Simulation summary

G₀W₀@r²SCAN (with r²SCAN's spin-orbit coupling added) run on Bi2GeO5 (space group Cmc21) finished: computed smallest direct gap from G0W0 with spin-orbit coupling = 4.05 eV, computed direct QP gap minus fundamental QP gap (G_0W_0, SOC included) = 0.15 eV